Computed values

amorphous mixed oxide of indium, gallium and zinc in the atomic proportions 1:4:1, O atom (bonded to 1 In, 1 Ga and 1 Zn; 3.40 Å from the defect) at interstitial H (charge -1; as a hydroxyl; nearest metals Ga at 2.6 Å, In at 2.7 Å, In at 2.8 Å, In at 2.9 Å and Zn at 2.9 Å) by HSE06 on r2SCAN geometries (remark: such values missed their lab check; a learned potential made the glass; metals trap two of the electrons, and in HSE06 such forms are almost never as stable as charge +1; includes a lasting rearrangement of the glass) => oxygen-17 quadrupolar coupling C_Q 2.62 MHz
Si(110), with one H on each top Si atom, after adsorbing 6.4 H per nm², 1.25 nm² cell by r2SCAN+rVV10 (remark: a rebuilt layer, which a real surface needn't reach; this method missed its lab check on level shifts) => E_VBM − E_vac for the upper half of the slab -4.89 eV, lowest empty level of the top half of the slab, measured from vacuum -3.58 eV
the gas-phase dissociative electron attachment e⁻ + C2H5F → C2H5 + F⁻, parent molecule: fluoroethane by PBE0-D3(BJ)//ωB97X-D3(BJ) (remark: not checked against measurements) => 0 K thermochemical limit for the reaction 1.47 eV
amorphous InGaZnO4 (cooled at 3 K/ps), O atom (bonded to 3 In; 2.97 Å from the defect) at an O vacancy holding one H (charge +1; as H on metal; the missing O was bonded to 3 In and 1 Zn; nearest metals Zn at 2.0 Å, In at 2.0 Å, In at 2.7 Å, In at 3.1 Å and Ga at 3.3 Å) by LAK on r2SCAN geometries (remark: such values missed their lab check; a learned potential made the glass) => oxygen-17 quadrupolar coupling C_Q 3.48 MHz